Q: What does a collision-limit estimate on r2SCAN-D4//PBE0-D3(BJ) give for the gas-phase reaction BiH2(SMe) → BiH2 + SMe (remark: not checked against measurements)?
A: The upper-limit estimate of log10(k_∞ / s⁻¹) at T = 200 °C is -4.4, the upper-limit estimate of log10(k_∞ / s⁻¹) at T = 300 °C is -0.6 and the upper-limit estimate of log10(k_∞ / s⁻¹) at T = 400 °C is 2.1.

Q: What does a collision-limit estimate on CCSD(T)//PBE0-D3(BJ) give for the gas-phase reaction AlMe2Cl(SMe2) → AlMe2Cl + Me2S (remark: not checked against measurements)?
A: The upper-limit estimate of log10(k_∞ / s⁻¹) at T = 200 °C is 9.0, the upper-limit estimate of log10(k_∞ / s⁻¹) at T = 300 °C is 10.6 and the upper-limit estimate of log10(k_∞ / s⁻¹) at T = 400 °C is 11.7.